r²SCAN with semicore states gives a Ga atom (bonded to 4 O at 1.80 to 1.89 Å) in non-crystalline InGaZnO4 formed by cooling at 3 kelvin per picosecond (quenched structure 2, no defects) (remark: such values missed their lab check; a learned potential made the glass) a ⁷¹Ga NMR quadrupolar coupling parameter C_Q of 20.5 MHz.